With r²SCAN, we obtain for the H_i–C_O complex in sapphire (Al2O3) (charge 0, C1 symmetry, local vibrational mode: the highest of 2, mainly a stretch of C-H) a fraction of the mode's kinetic energy localized on the defect's H atom of 0.93, a fraction of the mode's kinetic energy localized on the defect's C atom of 0.07 and an inclination to the c axis of the motion of the hydrogen atom in the defect of 53 deg.
With r²SCAN, we obtain for the H_i–Mn_Ga complex in hexagonal GaN (charge 0, C3v symmetry, local vibrational mode: the 3rd highest of 3, mostly of atoms other than the defect's H, in a phonon gap) a squared amplitude of the normalised mass-weighted eigenvector on one N atom at a distance of 1.02 Å from the defect H of 0.68 and a fraction of the mode's kinetic energy localized on the defect's H atom of 0.04.
Calculations on the H_i–Li_Al complex in wurtzite AlN (P6_3mc) (charge 0, Cs but nearly C3v symmetry, local vibrational mode: the only one, mainly a stretch of N-H) with r²SCAN yield a fraction of the mode's kinetic energy localized on the defect's H atom of 0.94, a squared amplitude of the normalised mass-weighted eigenvector on one N atom at a distance of 1.01 Å from the defect H of 0.06 and an inclination to the c axis of the motion of the hydrogen atom in the defect of 3 deg.
With r²SCAN, we obtain for the H_i–Ge_Si complex in 4H-SiC (4H polytype, charge +1, Cs symmetry, local vibrational mode: the highest of 2, mainly a stretch of C-H) a fraction of the mode's kinetic energy localized on the defect's H atom of 0.92, a fraction of the mode's kinetic energy on a C atom 1.11 Å from the defect's H atom of 0.08 and an inclination to the c axis of the motion of the hydrogen atom in the defect of 59 deg.
Calculations on the O_i–S_Ge complex in diamond-cubic Ge (Fd-3m) (at the measured lattice, charge 0, C1 symmetry, local vibrational mode: the highest of 4, an asymmetric Ge-O-Ge stretch) with r²SCAN yield a fraction of the mode's kinetic energy localized on the defect's O atom of 0.91, a fraction of the mode's kinetic energy on a Ge atom 1.75 Å from the defect's O atom of 0.06, a fraction of the mode's kinetic energy on a Ge atom 1.80 Å from the defect's O atom of 0.03 and an angle between ⟨111⟩ and the displacement of the defect O atom of 7 deg.
Calculations on the H_i–Sc_Hf complex in baddeleyite-type HfO2 (charge 0, C1 symmetry, local vibrational mode: the 3rd highest of 3, a bend or wag of H across its bond to O) with r²SCAN (remark: may lie within the host's longitudinal optical band) yield a fraction of the mode's kinetic energy localized on the defect's H atom of 0.85 and a squared amplitude of the normalised mass-weighted eigenvector on one O atom at a distance of 0.98 Å from the defect H of 0.06.
Calculations on the point defect C_i in monoclinic ZrO2 (charge +4, C1 symmetry, local vibrational mode: the highest of 4) with r²SCAN (remark: the structure may be metastable in r2SCAN) yield a fraction of the mode's kinetic energy localized on the defect's C atom of 0.74, a fraction of the mode's kinetic energy on an O atom 1.28 Å from the defect's C (larger fraction of 2 such atoms) of 0.14 and a mode kinetic energy fraction on O at 1.28 Å from the defect C atom (lower value of 2 such neighbors) of 0.11.
With r²SCAN, we obtain for the F_i–N_Si complex in diamond cubic Si (charge 0, C1 but nearly Cs symmetry, local vibrational mode: the 3rd highest of 3) a fraction of the mode's kinetic energy localized on the defect's N atom of 0.78, a fraction of the mode's kinetic energy on a Si atom 1.84 Å from the defect's N atom of 0.11, a fraction of the mode's kinetic energy on a Si atom 1.83 Å from the defect's N atom of 0.05, a fraction of the mode's kinetic energy on a Si atom 1.82 Å from the defect's N atom of 0.04 and an angle between ⟨111⟩ and the displacement of the defect N atom of 22 deg.
Calculations on the point defect N_i in diamond (C) (charge +1, C2 but nearly C2v symmetry, local vibrational mode: the 2nd highest of 3, mostly of atoms other than the defect's N) with r²SCAN yield a fraction of the mode's kinetic energy on a C atom 1.25 Å from the defect's N atom of 0.50, a modal KE fraction (nearby C, higher value of 2) of 0.24 and a normalised kinetic energy distribution (KED) weight of the C atom contributing less to the mode out of 2 nearby of 0.21.
Calculations on the S_O–B_Si complex in quartz (SiO2) (P3_221) (charge 0, C1 symmetry, local vibrational mode: the 3rd highest of 4, in a phonon gap) with r²SCAN yield a fraction of the mode's kinetic energy on an O atom 1.38 Å from the defect's B (larger fraction of 2 such atoms) of 0.23, a fraction of the mode's kinetic energy localized on the defect's B atom of 0.18, a modal KE fraction (nearby Si, higher value of 2) of 0.18, a normalised kinetic energy distribution (KED) weight of the Si atom contributing less to the mode out of 2 nearby of 0.16 and a mode kinetic energy fraction on O at 1.38 Å from the defect B atom (lower value of 2 such neighbors) of 0.16.
With r²SCAN, we obtain for the Mg_Si–C_Si complex in β-Si3N4 (charge 0, C1 symmetry, local vibrational mode: the 3rd highest of 4 found about its light atoms, mostly of atoms other than the defect's C, in a phonon gap) (remark: further local modes may be missing) a modal KE fraction (nearby N, higher value of 2) of 0.21, a squared amplitude of the normalised mass-weighted eigenvector on one N atom at a distance of 1.32 Å from the defect C of 0.15, a normalised kinetic energy distribution (KED) weight of the N atom contributing less to the mode out of 2 nearby of 0.12, a squared amplitude of the normalised mass-weighted eigenvector on one N atom at a distance of 1.40 Å from the defect C of 0.11, a fraction of the mode's kinetic energy localized on the defect's C atom of 0.09 and a fraction of the mode's kinetic energy on a nearby Si atom of 0.05.
Calculations on Si on Ga's site next to Zn on Ga's site in InGaZnO4 (P2/m) (Ga and Zn ordered in rows, charge 0, C1 symmetry, local vibrational mode: the 3rd highest of 4, mostly of atoms other than the defect's Si) with r²SCAN yield a squared amplitude of the normalised mass-weighted eigenvector on one O atom at a distance of 1.68 Å from the defect Si of 0.50, a squared amplitude of the normalised mass-weighted eigenvector on one O atom at a distance of 1.67 Å from the defect Si of 0.23, a squared amplitude of the normalised mass-weighted eigenvector on one O atom at a distance of 1.63 Å from the defect Si of 0.09, a squared amplitude of the normalised mass-weighted eigenvector on one O atom at a distance of 1.64 Å from the defect Si of 0.09 and a fraction of the mode's kinetic energy localized on the defect's Si atom of 0.06.
With r²SCAN, we obtain for the point defect H_i in 2H-WSe2 (2H polytype, at the measured lattice, charge +1, D3h symmetry, local vibrational mode: the highest of 2, 2-fold degenerate) a fraction of the mode's kinetic energy localized on the defect's H atom of 1.
With r²SCAN, we obtain for the point defect H_i in zinc-blende InP (F-43m) (charge +1, C3v symmetry, local vibrational mode: the 3rd highest of 4 found about its light atoms, 2-fold degenerate, in a phonon gap) (remark: further local modes may be missing; less sure, as it changed much in a smaller cell) a fraction of the mode's kinetic energy on a P atom 1.42 Å from the defect's H atom of 0.36, a fraction of the mode's kinetic energy localized on the defect's H atom of 0.14, a squared amplitude of the normalised mass-weighted eigenvector on a nearby P atom (highest value among 3 such atoms) of 0.14, a normalized kinetic energy distribution (KED) weight of the P atom contributing 2nd most to the mode out of 3 nearby of 0.06 and a squared amplitude of the normalized mass-weighted eigenvector on a nearby P atom (3rd largest value among 3 such atoms) of 0.04.
Calculations on Al on In's site next to interstitial H in bixbyite In2O3 (Ia-3) (charge +1, C1 symmetry, local vibrational mode: the 2nd highest of 4, a bend or wag of H across its bond to O) with r²SCAN yield a fraction of the mode's kinetic energy localized on the defect's H atom of 0.96 and an angle between ⟨100⟩ and the displacement of the defect H atom of 26 deg.
With r²SCAN, we obtain for the H_i–Al_Si complex in sinoite (Si2N2O) (charge 0, C1 symmetry, local vibrational mode: the 2nd highest of 2, mostly of atoms other than the defect's H, in a phonon gap) (remark: may lie within the host's longitudinal optical band) a squared amplitude of the normalised mass-weighted eigenvector on one N atom at a distance of 1.03 Å from the defect H of 0.58, a modal KE fraction (nearby Si, higher value of 2) of 0.12, a normalised kinetic energy distribution (KED) weight of the Si atom contributing less to the mode out of 2 nearby of 0.11 and a fraction of the mode's kinetic energy localized on the defect's H atom of 0.07.
Calculations on the H_i–H_i complex in wurtzite ZnO (P6_3mc) (charge 0, C3v symmetry, local vibrational mode: the 3rd highest of 3, mainly a rattling of the whole H2 molecule) with r²SCAN yield a fraction of the mode's kinetic energy on one of the two H atoms of the defect of 0.41, a mode kinetic energy fraction on the second of the defect's two H atoms of 0.40 and a tilt of the oscillation direction away from the c-axis for one of the two H atoms of the defect complex of 1 deg.
With r²SCAN, we obtain for the H_i–H_i complex in h-BN (P6_3/mmc) (at the measured lattice, charge 0, nearly C2h symmetry, local vibrational mode: the only one, mainly a stretch of H-H) a fraction of the mode's kinetic energy on one of the two H atoms of the defect of 0.50, a mode kinetic energy fraction on the second of the defect's two H atoms of 0.50 and a vibration angle from the c-axis for the other defect H atom of 88 deg.